First-principles data

formula & symmetry & system & method & remark & average outward displacement of the defect's nearest neighbors [Å] & maximum displacement of a host atom from its unrelaxed position [Å] \\
\hline
monoclinic Mo₉NiSi₆ & #5 & neutral vacant molybdenum site (Va_Mo) (6-fold site), 32-atom host supercell & DFT-r2SCAN & - & -0.216 & 0.283 \\
Ti6GeSi2 & P31m & neutral Ti vacancy (4-fold site), 54-atom cell & DFT-r2SCAN & - & -0.201 & 0.361 \\
monoclinic ordered Ge₀.₅₆₂₅Si₀.₄₃₇₅ & #8 & neutral vacant germanium site (Va_Ge) (site 4 of 9), 48-atom host supercell & DFT-r2SCAN & - & -0.211 & 0.336 \\
MnB2SnO6 & R-3 & neutral Sn vacancy, 40-atom cell & DFT-r2SCAN & - & 0.393 & 0.467 \\
tetragonal YSc₂Al & #123 & neutral aluminum antisite on the yttrium site (Al_Y), 32-atom host supercell & DFT-r2SCAN & - & -0.118 & 0.184 \\
Al2PAs & R3m & neutral As-on-P antisite (site 4 of 4), 48-atom cell & DFT-r2SCAN & - & 0.060 & 0.066 \\
orthorhombic PuPt & #63 & neutral plutonium antisite on the platinum site (Pu_Pt), 24-atom host supercell & DFT-PBEsol & - & 0.109 & 0.266 \\
rhombohedral sodium hexafluorogallate & #148 & neutral vacant sodium site (Va_Na) (site 1 of 2), 30-atom host supercell & DFT-r2SCAN & - & 0.131 & 1.263 \\
tetragonal La₅InTe₄ & #87 & neutral vacant lanthanum site (Va_La) (next to 1 In and 5 Te), 30-atom host supercell & DFT-r2SCAN & - & -0.008 & 0.038 \\
tetragonal YTaCo₄B₄ & #123 & neutral vacant boron site (Va_B) (5-fold site), 40-atom host supercell & DFT-r2SCAN & - & 0.009 & 0.073 \\
rhombohedral Ca₂Pt₃Zn & #166 & neutral vacant platinum site (Va_Pt), 24-atom host supercell & DFT-r2SCAN & - & -0.003 & 0.065 \\
monoclinic ordered GeSb₂S₀.₅Te₃.₅ & #6 & neutral vacant antimony site (Va_Sb) (site 1 of 4), 28-atom host supercell & r2SCAN+rVV10 & - & -0.058 & 0.487 \\
anti-K2NiF4-type K₄OBr₂ & - & neutral vacant oxygen site (Va_O), 35-atom host supercell & DFT-r2SCAN & - & 0.193 & 0.373 \\
monoclinic Y₂GaSnGe & #11 & neutral vacant yttrium site (Va_Y), 30-atom host supercell & DFT-PBEsol & - & -0.015 & 0.159 \\
monoclinic ordered Hf₀.₅Ti₁.₅CSi & #6 & neutral vacant titanium site (Va_Ti) (site 3 of 3), 32-atom host supercell & DFT-r2SCAN & - & 0.084 & 0.288 \\
FePt9Ga2 & P4/mmm & neutral Pt vacancy (site 3 of 4), 48-atom cell & DFT-r2SCAN & not the ground state & -0.071 & 0.100 \\
cubic MgTi₃C & #221 & neutral magnesium antisite on the titanium site (Mg_Ti), 40-atom host supercell & DFT-r2SCAN & - & 0.035 & 0.035 \\
hexagonal Ta₂WN₃ & #187 & neutral vacant nitrogen site (Va_N) (next to 3 Ta and 3 W), 24-atom host supercell & DFT-r2SCAN & - & -0.017 & 0.053 \\
monoclinic BaH₄O₂Br₂ & #15 & neutral vacant hydrogen site (Va_H) (site 2 of 2), 36-atom host supercell & DFT-HSE06 & - & 0.733 & 0.751 \\
trigonal ordered In₀.₇₅Al₀.₂₅Sb & #156 & neutral vacant antimony site (Va_Sb) (site 4 of 4), 32-atom host supercell & DFT-r2SCAN & - & -0.195 & 0.366 \\
CsNa2Bi & P-3m1 & neutral Na vacancy (11-fold site), 32-atom cell & DFT-r2SCAN & - & -0.109 & 0.268 \\
MgRuO4 & Pnc2 & neutral Ru-on-Mg antisite, 24-atom cell & DFT-r2SCAN & - & -0.109 & 0.149 \\
orthorhombic Mg₈Au₃Bi₂ & #65 & neutral vacant magnesium site (Va_Mg) (11-fold site), 26-atom host supercell & DFT-r2SCAN & - & -0.047 & 0.177 \\
orthorhombic VAu₄ & #69 & neutral vacant gold site (Va_Au) (next to 12 Au), 30-atom host supercell & DFT-r2SCAN & - & -0.035 & 0.060 \\
trigonal KAg₂FeV₂O₈ & #147 & neutral potassium antisite on the silver site (K_Ag), 42-atom host supercell & DFT-r2SCAN & not the ground state & 0.152 & 0.191 \\
orthorhombic K₂CdSn & #63 & neutral vacant cadmium site (Va_Cd), 32-atom host supercell & DFT-r2SCAN & - & 0.303 & 0.303 \\
triclinic VNCl₄ & #2 & neutral chlorine antisite on the nitrogen site (Cl_N), 36-atom host supercell & r2SCAN+D3(BJ) & - & 0.345 & 0.420 \\
rhombohedral Ca₃TaNb₃N₈ & #166 & neutral vacant calcium site (Va_Ca), 30-atom host supercell & DFT-r2SCAN & - & 0.077 & 0.258 \\
orthorhombic BaSrSi & #62 & neutral vacant strontium site (Va_Sr), 24-atom host supercell & DFT-r2SCAN & - & 0.138 & 0.355 \\
rhombohedral Mg₂IrCu₃ & #166 & neutral iridium antisite on the copper site (Ir_Cu), 24-atom host supercell & DFT-r2SCAN & - & 0.035 & 0.063 \\
orthorhombic ordered Mg₀.₆₂₅Zn₀.₃₇₅O & #22 & neutral vacant oxygen site (Va_O) (site 1 of 3), 32-atom host supercell & DFT-r2SCAN & - & -0.035 & 0.300 \\
tetragonal FePtNi₂ & #139 & neutral vacant iron site (Va_Fe), 32-atom host supercell & DFT-r2SCAN & - & -0.014 & 0.051 \\